[r2SCAN+U] Ba2ThN2 (No. 166): V/N = 26.3 Å^3/atom
[r²SCAN] Ru3Nb5O16 (No. 35): V/N = 11.4 Å^3/atom